formula & space group & case & method & remark & result & lab value \\
\hline
RhLa$_4$ & I4$_1$/amd, no. 141 & neutral La on the Rh site, 30-atom supercell & HSE06 hybrid DFT & - & average DOS within approximately ±0.4 eV of the Fermi level 0.919 states/eV per atom & - \\
Li2O & Fm-3m & (311) surface, 18.0 Å film & DFT-LDA & - & calculated band gap 2.84 eV & bulk Li2O (Fm-3m): band gap 8.0 eV (single crystal) \\
LaCa$_6$Te$_8$ & I4/mmm, no. 139 & neutral H interstitial defect, 30-atom supercell & HSE06 hybrid DFT & - & average DOS within approximately ±0.4 eV of the Fermi level 0.278 states/eV per atom & - \\
Lu6Al2N & Fm-3m & - & r2SCAN+SOC & - & ΔE$_f$ -0.64 eV/atom & - \\
AgSrBa$_2$ & R3m, no. 160 & - & r2SCAN meta-GGA & - & ΔE$_f$ -0.07 eV/atom & - \\
TaNb$_2$TiC$_4$ & P4/mmm, no. 123 & neutral C vacancy (next to 2 Nb, 2 Ta and 2 Ti), 32-atom supercell, referenced to the pure elements & DFT (PBEsol) & doubtful & formation energy 0.38 eV & - \\
GaRaAs & P3m1, no. 156 & (11$\bar{2}$0)-oriented surface, 6.5 Å thick film & DFT (PBEsol) & - & calculated band gap 0.23 eV & - \\
Al$_3$Cu$_2$NiZrSc$_2$ & Amm2, no. 38 & neutral Sc on the Cu site, 36-atom supercell, referenced to the pure elements & r2SCAN meta-GGA & - & formation energy 2.57 eV & - \\